{"formula": "the reaction MoBr4(g) + 2 CH3OH(g) → Mo(s) + 2 HCHO(g) + 4 HBr(g)", "xc": "ωB97M-V with measured sublimation enthalpies", "remark": "this method missed its lab check", "reaction enthalpy at 298 K [eV]": 1.69}
{"formula": "the reaction 5 Al(N(CH3)2)3(g) + Ti(N(CH3)2)2Cl2(g) → Al3Ti(s) + 2 AlCl(g) + 17 CH3NCH2(g) + 17/2 H2(g)", "xc": "CCSD(T) with measured sublimation enthalpies and rev-vdW-DF2's formation energy of the solid", "reaction enthalpy at 298 K [eV]": 25.36}